First-principles data

crystal & case & theory & remark & result \\
\hline
the reaction Mo(NH3)(OH)* → Mo(NH3)* + OH* on Mo/N-terminated β-Mo2N(001) & - & harmonic transition-state theory on optB88-vdW//rev-vdW-DF2 & the same calculation in rev-vdW-DF2 missed its lab check on barriers & log10 of the forward rate constant in s⁻¹ (200 °C) 5.4; log10 of the forward rate constant in s⁻¹ (300 °C) 6.8; log10 of the forward rate constant in s⁻¹ (400 °C) 7.8; log10 of the backward rate constant in s⁻¹ (300 °C, per site at unit coverages) 10.0 \\
aqueous cleavage of the Si-Si bond of SiH3-SiH3 (a cluster model of silicon) by F⁻ & plus 3 explicit H2O, etchant conc. 1 M, proceeding associatively & LC-ωPBE-D3(BJ)/SMD//B3LYP-D4 & this method missed its lab check; no saddle was found, so a constrained structure stands in for it; in ωB97M-V/SMD it lies below a neighboring minimum, so is no barrier from that side & Gibbs energy of the second transition state relative to the separated reactants (Si-Si breaks, 25 °C) 105.0 kJ/mol \\
an adatom of Br on free-standing monolayer 2H-WSe2 & - & r2SCAN+rVV10 & not checked against measurements & binding energy of the free neutral atom to the sheet (positive if bound) 0.83 eV \\
the gas-phase dissociative ionization e⁻ + Si(OH)(OMe)2 → Si(OMe)2 + OH⁺ + 2 e⁻ & - & r2SCAN-D4//ωB97X-D3(BJ) & not checked against measurements & thermochemical threshold energy at 0 K 16.55 eV \\
noncrystalline SiO2 with a mixed termination of Me3SiO (2.1 per nm²) and OH (2.1 per nm²) & etch step (*O)3Si(OSi(CH3)3) + HCl(g) → (*O)2SiCl(OSi(CH3)3) + *OH (HCl breaking the Si-O back bond), surface Si with pre-reaction bonds to O of 1.59, 1.61, 1.65 and 1.65 Å, of which the 1.65 Å one breaks, lateral cell area 1.45 nm² & transition-state theory on HSE06-D3(BJ)//r2SCAN+rVV10 with a ωB97M-V cluster correction & r2SCAN+rVV10 missed its lab check on barriers; one patch of a glass that a learned potential made; one site of one small amorphous model & log10 of the rate of crossing the barrier in s⁻¹ (from the gas at 1 Torr, per free site, 25 °C) -21.1; log10 of the rate of crossing the barrier in s⁻¹ (from the gas at 1 Torr, per free site, 250 °C) -11.0; log10 of the rate of crossing the barrier in s⁻¹ (from the gas at 1 Torr, per free site, 600 °C) -5.5; log10 of the rate constant of crossing the barrier in s⁻¹ (from the adsorbed state, 25 °C) -16.7; log10 of the rate constant of crossing the barrier in s⁻¹ (from the adsorbed state, 250 °C) -4.3; log10 of the rate constant of crossing the barrier in s⁻¹ (from the adsorbed state, 600 °C) 2.2 \\
surface reaction SiCl2I2* → SiClI2* + Cl* on the Ni-terminated δ-Ni2Si(100) surface (axes b < a < c) & - & r2SCAN+rVV10//rev-vdW-DF2 & the same calculation in rev-vdW-DF2 missed its lab check; the saddle is mainly another motion than the bond's breaking & activation barrier from the adsorbed reactant 0.38 eV; energy of the transition state relative to the gas-phase reactant -1.50 eV \\
gaseous InBr3(NCMe) & name: (acetonitrile)tribromoindium & ωB97X-D3(BJ) & - & zero-point energy 1.348 eV \\
coherent epitaxial Cu film on Re(0001) & - & RPBE & the same calculation in r2SCAN+rVV10 missed its lab check on wetting & energy per atom to add monolayer 1 from the unstrained bulk metal (negative if it wets) -0.17 eV; energy per atom to add monolayer 2 from the unstrained bulk metal -0.03 eV; energy per atom to add monolayer 3 from the unstrained bulk metal 0.07 eV; change in surface energy from the first monolayer, against the bulk metal -0.42 J/m²; binding energy per atom of the first monolayer against free atoms (positive if bound) 3.21 eV; energy per atom to bury the first monolayer under the substrate's top layer 1.12 eV \\